crystal & symmetry & case & theory & remark & result \\
\hline
RuAl (CsCl prototype), Σ3 (111)[1-10] symmetric tilt GB, F interstitial & - & 0.62 nm² per solute atom & r²SCAN & not checked against measurements & E_seg at the most stable site, relative to a bulk RuAl interstitial site (negative = bound) -2.42 eV \\
OH-terminated α-cristobalite SiO2(101) bearing 4.9 single Si–OH groups per square nanometer & - & Zr atom (in Cl3Zr; bonded to 3 Cl, and to 2 O of the surface) of the adsorbed product of the step O-SiMe3* + ZrCl4 → O-ZrCl3* + SiMe3Cl (earlier: SiMe3(NMe2) binds at O-H and loses NMe2 as HNMe2), coverage 0.61 × 10¹⁴ cm⁻² & PBEsol ΔSCF on r²SCAN+rVV10 geometries & not checked against measurements; the product may have lower forms; less sure for a transition metal in a compound & Zr 3d5/2 BE shift from Zr with 4 bonded Cl neighbors in ZrCl4 vapor -0.92 eV \\
amorphous InGaZnO4 of low density (5.53 g/cm³) & - & O atom (bonded to 2 In, 1 Ga and 1 Zn; 3.28 Å from the defect) at an O vacancy (charge 0; the missing O was bonded to 2 In and 2 Ga; nearest metals Ga at 1.7 Å, In at 1.8 Å, In at 2.4 Å, Ga at 2.5 Å and In at 3.3 Å) & LAK on r²SCAN geometries & such values missed their lab check; a learned potential made the glass & ¹⁷O C_Q 3.41 MHz \\
interstitial O at the (112)[1-10] symmetric tilt grain boundary in C11b MoSi2 & - & with 2.44 solute atoms per square nanometre & r²SCAN & - & shortest O-Si contact 1.67 Å; Bader charge of the O solute -1.73 e; GB expansion along the plane normal, referenced to the clean GB 0.17 Å \\
t-phase HfO2 (P42/nmc) with 6.25% La (cation-site basis) and 1.56% compensating O vacancies (O-site basis) & - & coherent with the (111) plane of the polar phase at 0% biaxial strain, in its own most stable orientation, one SQS supercell (Hf30La2O63) & r²SCAN+rVV10 & not checked against measurements; the tetragonal cell is distorted, and is tetragonal only on average & mean high-frequency relative permittivity 4.71 \\
HF-induced Si–N bond scission at the Si(NH2)2-NH unit of the silicon nitride model ring Si(NH2)2NH(SiH2NH) in water & - & 3 extra explicit H2O, [etchant] = 1 M, associative pathway & ωB97M-V/SMD//B3LYP-D4 & this method missed its lab check; probably overstates the barrier, as another protonated group would leave first; ωB97M-V's Si-N barriers are far below those from measured etch rates & Gibbs energy of activation at 25 °C taken as the largest increase from the reactants or any preceding minimum 20.8 kJ mol⁻¹; log10 k (Eyring, per bond, k in s⁻¹, 25 °C, 1 M etchant) 9.1 \\
gaseous HfCl3(acac) & - & name: (acetylacetonato)trichlorohafnium & binary-encounter-Bethe (BEB) theory on Hartree-Fock orbitals with an ωB97M-V threshold & not checked against measurements; Hartree-Fock's electronic state may differ from DFT's & total electron impact ionisation cross-section at 70 eV 25.2 Å²; total electron impact ionisation cross-section at 100 eV 24.9 Å²; total electron impact ionisation cross-section at 200 eV 20.0 Å²; total electron impact ionisation cross-section at 500 eV 11.9 Å²; total electron impact ionisation cross-section at 1000 eV 7.25 Å² \\
the gas-phase dissociation Fe(dmbd)(CO)2 → Fe(dmbd)(CO) + CO & - & dmbd: 2,3-dimethylbutadiene & r²SCAN-D4//ωB97X-D3(BJ) & not checked against measurements; a ground state's spin is unsure & bond dissociation energy (BDE) at 0 K 1.65 eV \\
gas-phase electron-impact dissociative ionization e + ZnCl2(NH3) → ZnCl(NH3)⁺ + Cl + 2e & - & - & PBE0-D3(BJ)//ωB97X-D3(BJ) & not checked against measurements & thermodynamic threshold energy at 0 K 10.71 eV \\
c-Si & - & Zr interstitial defect (Zr_i), charge +2, spin 1, about C3v symmetry, nucleus: Si with 4 Si at 2.35 to 2.36 Å, 5.97 Å from the atom with the most spin, mean of 3 alike & DD-PBE0 on HSE06 geometries & - & net spin within the atom's Voronoi cell 0.006 electrons \\
gaseous Si(OMe)4⁺ & - & doublet, cation of: tetramethoxysilane & ωB97X-D3(BJ) & - & shortest Si–O bond length (central atom to ligand) 1.583 Å; longest center-to-ligand Si–O distance 1.667 Å; min ∠O-Si-O 88 deg; widest angle at silicon between two Si–O bonds 120 deg \\
Al2SiO5 on GaN(0001) & - & Ga atom (bonded to 4 N at 1.94 to 1.95 Å; 6.1 Å into the GaN from the interface at the Ga face (0001) of GaN) in a stack & HSE06 ΔSCF & atoms' shifts narrowly missed their lab check; one small model of the interface & Ga 2p core-electron binding energy shift (ΔCEBE), with the GaN interior average set to zero 0.00 eV \\
single Ni atom on freestanding monolayer 1H-MoS2 with a top-and-bottom S pair both substituted by O & - & adsorption site, 81-atom periodic sheet & HSE06+rVV10 on r²SCAN+rVV10 geometries & - & HOMO energy relative to the vacuum level on the atom's side -5.94 eV; lowest unoccupied level relative to vacuum on the atom side -4.19 eV \\
GaN, layered hexagonal, buckling suppressed by constraint, cation-site dopants Ca (8.33%) and Ge (8.33%) & - & zero stress, one Ga40Ca4Ge4N48 special quasirandom structure (SQS) & r²SCAN & not checked against measurements & energy above the wurtzite phase 430.9 meV per formula unit \\
process HfCl3(OCH2CF3)(g) + e⁻ → HfCl2(OCH2CF3)⁺(g, rearranged) + Cl(g) + 2e⁻ & - & - & B2GP-PLYP-D3(BJ)//ωB97X-D3(BJ) & not checked against measurements & thermodynamic threshold energy at 0 K 11.97 eV \\
the gas-phase dissociative electron attachment e⁻ + AsCl2 → AsCl⁻ + Cl & - & - & ωB97M-V//ωB97X-D3(BJ) & not checked against measurements & thermodynamic threshold energy at 0 K 1.86 eV \\
thermal ALD of TiAl on Al-terminated γ-TiAl(110) from Ti(CH3CH(CH3)O)4, then AlI3, then H2 & - & doses: 10 Pa for 2 s then 100 Pa for 10 s then 100 Pa for 10 s, with 5 s purges & a mean-field microkinetic model on RPBE//rev-vdW-DF2 (worse than guessing on published processes) & this model missed its lab check; the model has no sink for the precursor's carbon, so any that stays limits growth; saturation is unsure, as dense layers rebuild the surface; etching; that may be false, as this functional puts deposition too far uphill; the amount may depend on the film's assumed reach & net GPC (Al, 300 °C) -7.5 atoms/nm²; net GPC (Ti, 300 °C) -7.5 atoms/nm²; net GPC (Al, 400 °C) -7.5 atoms/nm²; net GPC (Ti, 400 °C) -7.5 atoms/nm² \\
reaction between adsorbed Pt(CH3)2 and one hydrogen adatom yielding surface-bound Pt(CH3) and CH4 on the Si-terminated (011) face of PtSi (axes chosen so that b < a < c) & - & - & optB88-vdW//rev-vdW-DF2 & the same calculation in rev-vdW-DF2 missed its lab check; a pose with a barely broken bond is lower; a much lower path may exist & ΔE‡ from the separately adsorbed reactants 1.31 eV \\
cleavage of adsorbed CH3CH into adsorbed CH2CH and one H adatom on the Si-terminated (021) face of TiSi2 in the C49 structure (lattice constants ordered a < c < b) & - & - & r²SCAN+rVV10//rev-vdW-DF2 & not checked against measurements & ΔE_rxn (species adsorbed separately) -0.23 eV \\
one excess H2O in molecular or dissociated (2 OH) form in a-InGaZnO (In/Ga/Zn = 1/2/1) & - & at a site beside a void where it rests at charge 0 as two hydroxyls, with O bonded to Ga at 2.06 Å, In at 2.19 Å, In at 2.39 Å, and O bonded to Ga at 1.90 Å, Zn at 2.20 Å, Zn at 2.32 Å, Fermi level at the conduction band minimum, against water vapour & HSE & a learned potential made the glass; not checked against measurements, and a related check on crystals missed; without dispersion; one site in one model; includes a lasting rearrangement of the glass & E^f (q = 0) -0.92 eV \\
breakdown of SiCl3CH3 already adsorbed on molybdenum (110) into CH3* and SiCl3* & - & - & r²SCAN+rVV10//rev-vdW-DF2 & not checked against measurements & ΔE_rxn (species adsorbed separately) -1.71 eV \\
a-InGaZnO (In:Ga:Zn = 2:1:3) & - & O atom (bonded to 1 In and 2 Ga at 1.80 to 2.19 Å), defect-free, melt-quenched sample 1 & LAK on r²SCAN geometries & such values missed their lab check; a learned potential made the glass; the sign means little, as η is near 1 & ¹⁷O C_Q 4.00 MHz \\
OH-terminated amorphous Al2O3 (7.2 OH nm⁻²) & - & MoCl5 adsorbed on a full inhibitor layer of pivalic acid (bound by tBuCOOH + OH* → C5H9O2* + H2O; 3.6 per nm²), 1.11 nm² surface unit cell & r²SCAN+rVV10 & one patch of a glass that a learned potential made; the slab has a lower form & closest Mo···H contact, Mo of the molecule to H of an inhibitor 2.99 Å; z-position of the precursor Mo relative to the top heavy atom of the undisturbed layer 2.9 Å; adsorbate net charge from Bader analysis -0.01 e \\
Al & Fm-3m & bound vacancy–boron pair, B coordinated by 5 Al & r²SCAN & not checked against measurements & E_b of interstitial B to the vacancy (no ZPE, E_b > 0 for attraction) 0.19 eV; interstitial B–vacancy binding energy including zero-point energy (positive = attractive) 0.20 eV \\